First-principles data

With PBEsol, we obtain for AlGa2Pd2Y in #164 a heat of formation of -0.79 eV/atom.
With LAK, we obtain for Mg2ScSn in #123 a heat of formation of -0.32 eV/atom.
Calculations on C3NbTa2 in #71 with MACE-MPA-0 (machine-learned potential) yield a heat of formation of -0.61 eV/atom.
With PET-OMat-S (machine-learned potential), we obtain for eta-N2Ti3 a heat of formation of -1.52 eV/atom.